DFT-r2SCAN gives Zn-site Ge (GeZn) in zinc-blende ZnSe [No. 216] (total magnetic moment 0 μB for q = +2 and 1 μB for q = +1) a mass-weighted structural difference ΔQ = (Σ mi ΔR_i²)^½ between charge states +2 and +1 of 3.13 amu^½ Å and a peak atomic displacement for the +2/+1 charge-state pair of 0.14 Å. transition-state theory on ωB97M-V//r²SCAN+rVV10 with a CCSD(T) cluster correction gives the etch step (*O)Si(CH3)3 + HF(g) + NH3(g) → *OH + NH3(g) + SiF(CH3)3(g) (HF breaking the last Si-O back bond, with NH3 as the proton's relay) on α-cristobalite SiO2(101) with 2.4 OSiMe3 and 2.4 OH per nm² (1.63 nm² cell) (remark: r2SCAN+rVV10 missed its lab check on barriers) a log10 of the unimolecular rate constant in s⁻¹ at 25 °C, adsorbed state to transition state of -7.0, a log10 of the unimolecular rate constant in s⁻¹ at 250 °C, adsorbed state to transition state of 1.4 and a log10 of the unimolecular rate constant in s⁻¹ at 600 °C, adsorbed state to transition state of 5.8.